Simulation summary

YSc8 in I4/mmm by r2SCAN meta-GGA → states at the Fermi level 0.96 per eV per atom
Au3Ga2Y in C2/m by r2SCAN meta-GGA → electrons per atom (filled shells, Y 4d) 2.1, band centre from the Fermi level (filled shells, Y 4d) -2.99 eV, electrons per atom (filled shells, Au 5d) 9.6, band centre from the Fermi level (filled shells, Au 5d) -5.03 eV, electrons per atom (filled shells, Ga 4s) 1.3, band centre from the Fermi level (filled shells, Ga 4s) -6.85 eV